DFT results

transition-state theory on rev-vdW-DF2//r2SCAN+rVV10 gives tetrakis(tert-butoxo)hafnium adsorbed on a full inhibitor layer of 3-hexyne (bound by hexyne → C6H9* + ½ H2; 2.7 per nm²) on clean Cu(111) surface (1.48 nm² supercell) (remark: not checked against measurements; the inhibitors move aside, over an unknown barrier; with estimated vibrations) a log10 k_des (k_des in s⁻¹) for desorption of the intact molecule at 150 °C of 11.5.
transition-state theory on HSE06-D3(BJ)//r2SCAN+rVV10 predicts that Mo(CO)6 adsorbed on Si(100)-(2×1):H with one H per dimer atom (1.18 nm² supercell) (remark: not checked against measurements) has a log10 k_des (k_des in s⁻¹) for desorption of the intact molecule at 150 °C of 11.4, a log10 k_des (k_des in s⁻¹) for desorption of the intact molecule at 250 °C of 12.4 and a log10 k_des (k_des in s⁻¹) for desorption of the intact molecule at 350 °C of 13.1.
transition-state theory on ωB97M-V//r2SCAN+rVV10 predicts that H2 adsorbed on amorphous Si3N4 at coverages of 4.3 NH2/nm² and 4.3 NH/nm² after conversion of one N-H* site to N-WCl4* by WCl5 with release of HCl (1.16 nm² supercell) (remark: not checked against measurements; one patch of a glass that a learned potential made; the slab has a lower form) has a log10 k_des (k_des in s⁻¹) for desorption of the intact molecule at 250 °C of 13.0, a log10 k_des (k_des in s⁻¹) for desorption of the intact molecule at 350 °C of 13.0 and a log10 k_des (k_des in s⁻¹) for desorption of the intact molecule at 450 °C of 13.0.
transition-state theory on optB88-vdW//r2SCAN+rVV10 predicts that tricarbonyl(trimethylenemethane)ruthenium adsorbed on Si0.5Ge0.5(100)-(2×1) slab with one H adsorbed on each atom of the surface dimers (1.22 nm² supercell) (remark: not checked against measurements; one random arrangement of the alloy) has a log10 k_des (k_des in s⁻¹) for desorption of the intact molecule at 150 °C of 11.5 and a log10 k_des (k_des in s⁻¹) for desorption of the intact molecule at 250 °C of 12.6.
transition-state theory on rev-vdW-DF2//r2SCAN+rVV10 predicts that bis(ethylbenzene)molybdenum adsorbed on a full inhibitor layer of trimethoxy(propyl)silane (bound by Si(nPr)(OMe)3 + H* → SiC5H13O2* + CH4O; 2.8 per nm²) on a-SiO2 (4.1 OH/nm²) (1.45 nm² supercell) (remark: not checked against measurements; one patch of a glass that a learned potential made; the slab has a lower form; with estimated vibrations) has a log10 k_des (k_des in s⁻¹) for desorption of the intact molecule at 150 °C of 12.3.
transition-state theory on optB88-vdW//r2SCAN+rVV10 predicts that pentakis(dimethylamido)tantalum adsorbed on a full inhibitor layer of butanethiol (bound by BuSH → C4H9S* + ½ H2; 5.7 per nm²), less one molecule per cell, on clean Ru(0001) surface (1.57 nm² supercell) (remark: not checked against measurements; with estimated vibrations) has a log10 k_des (k_des in s⁻¹) for desorption of the intact molecule at 150 °C of 9.4, a log10 k_des (k_des in s⁻¹) for desorption of the intact molecule at 250 °C of 11.4 and a log10 k_des (k_des in s⁻¹) for desorption of the intact molecule at 350 °C of 12.7.
transition-state theory on r2SCAN+rVV10 gives tricarbonyl(cycloheptatriene)molybdenum adsorbed on a full inhibitor layer of 3-hexyne (bound by hexyne → C6H9* + ½ H2; 3.3 per nm²), less one molecule per cell, on clean Mo(110) surface (1.54 nm² supercell) (remark: not checked against measurements; with estimated vibrations) a log10 k_des (k_des in s⁻¹) for desorption of the intact molecule at 150 °C of 12.2.
transition-state theory on rev-vdW-DF2//r2SCAN+rVV10 predicts that bis(ethylcyclopentadienyl)ruthenium adsorbed on a full inhibitor layer of acetic acid (bound by AcOH + OH* → C2H3O2* + H2O; 6.7 per nm²), less one molecule per cell, on a-HfO2 (6.7 OH/nm²) (1.19 nm² supercell) (remark: not checked against measurements; one patch of a glass that a learned potential made; with estimated vibrations) has a log10 k_des (k_des in s⁻¹) for desorption of the intact molecule at 150 °C of 12.4.
transition-state theory on rev-vdW-DF2//r2SCAN+rVV10 predicts that bis(cyclopentadienyl)dimethylhafnium adsorbed on a full inhibitor layer of ethanol (bound by EtOH → C2H5O* + ½ H2; 6.7 per nm²), less one molecule per cell, on clean W(110) surface (1.48 nm² supercell) (remark: not checked against measurements; the reference layer relaxed to a lower form; with estimated vibrations) has a log10 k_des (k_des in s⁻¹) for desorption of the intact molecule at 150 °C of 12.4.
transition-state theory on rev-vdW-DF2//r2SCAN+rVV10 gives bis(cyclopentadienyl)ruthenium adsorbed on a full inhibitor layer of ethanol (bound by EtOH → C2H5O* + ½ H2; 6.7 per nm²) on clean TiN(100) (1.78 nm² supercell) (remark: not checked against measurements; with estimated vibrations) a log10 k_des (k_des in s⁻¹) for desorption of the intact molecule at 150 °C of 12.7.
transition-state theory on optB88-vdW//r2SCAN+rVV10 predicts that tetrakis(dimethylamido)hafnium adsorbed on a full inhibitor layer of 3-hexyne (bound by hexyne + H* → C6H11*; 2.7 per nm²) on amorphous TiO2 with 4.1 OH per nm² (1.46 nm² cell) (remark: not checked against measurements; one patch of a glass that a learned potential made; with estimated vibrations) has a log10 k_des (k_des in s⁻¹) for desorption of the intact molecule at 150 °C of 9.2, a log10 k_des (k_des in s⁻¹) for desorption of the intact molecule at 250 °C of 11.1 and a log10 k_des (k_des in s⁻¹) for desorption of the intact molecule at 350 °C of 12.4.
transition-state theory on r2SCAN+rVV10 predicts that a full inhibitor layer of (dimethylamino)trimethylsilane (bound by SiMe3(NMe2) → SiMe3(NMe2)*) on non-crystalline Al2O3 with an areal fluorine density of 7.2 atoms nm⁻² (inhibitor coverage 0.9 nm⁻² (molecules), 1.11 nm² cell) (remark: this method missed its lab check on layers' densities and losses; one more molecule would fit; one patch of a glass that a learned potential made; the slab has a lower form) has a log10 k_des (k_des in s⁻¹) for desorption of the intact molecule at 150 °C of -1.0, a log10 k_des (k_des in s⁻¹) for desorption of the intact molecule at 250 °C of 3.0, a log10 k_des (k_des in s⁻¹) for desorption of the intact molecule at 350 °C of 5.7 and a log10 k_des (k_des in s⁻¹) for desorption of the intact molecule at 450 °C of 7.6.
transition-state theory on HSE06-D3(BJ)//r2SCAN+rVV10 gives tetrakis(dimethylamido)hafnium adsorbed on a full inhibitor layer of (dimethylamino)trimethylsilane (bound by SiMe3(NMe2) + H* → SiC3H9* + C2H7N; 3.0 per nm²) on hydroxylated monoclinic ZrO2(-111) facet bearing 4.5 bridging OH groups per square nanometer (1.33 nm² supercell) (remark: not checked against measurements; with estimated vibrations) a log10 k_des (k_des in s⁻¹) for desorption of the intact molecule at 150 °C of 11.1 and a log10 k_des (k_des in s⁻¹) for desorption of the intact molecule at 250 °C of 12.6.
transition-state theory on optB88-vdW//r2SCAN+rVV10 predicts that MoCl5 adsorbed on a full inhibitor layer of ethanol (bound by EtOH + OH* → C2H5O* + H2O; 4.7 per nm²) on a-Ta2O5 (4.7 OH/nm²) (1.27 nm² supercell) (remark: not checked against measurements; it binds more strongly between the inhibitors; one patch of a glass that a learned potential made; rates may be too high at low temperature; the slab has a lower form; with estimated vibrations) has a log10 k_des (k_des in s⁻¹) for desorption of the intact molecule at 250 °C of 11.2, a log10 k_des (k_des in s⁻¹) for desorption of the intact molecule at 400 °C of 12.4 and a log10 k_des (k_des in s⁻¹) for desorption of the intact molecule at 550 °C of 13.2.